Simulation summary

crystal & system & functional & remark & co-adsorption energy of the two reactant molecules (negative if bound) [eV] & energy of the separated products relative to the separated reactants [eV] & energy of reaction from infinitely separated reactants to surface-bound products prior to desorption [eV] & E$_{des}$ of the gaseous product [eV] \\
\hline
H-terminated Ge(110) (one H per surface Ge atom) & etch step (*Ge)(*GeH)2GeH + HF(g) + H2O(g) → (*Ge)(*GeH)GeHF + *GeH2 + H2O(g) (HF breaking the Ge-Ge chain bond, with H2O as the proton's relay), periodic slab with a lateral area of 1.36 nm² & HSE06-D3(BJ)//r²SCAN+rVV10 with a ωB97M-V cluster correction & not checked against measurements & -0.64 & 0.54 & 0.25 & 0.29 \\